CaPb2UO6 [P21/c] / r2SCAN / elastic modulus c46 0.6 GPa
Hf₂InPt₂Sb [I-42d] / r2SCAN / elastic modulus c11 226 GPa / elastic modulus c12 111 GPa / elastic modulus c13 110 GPa / elastic modulus c33 223 GPa / elastic modulus c44 76.8 GPa / elastic modulus c66 76.8 GPa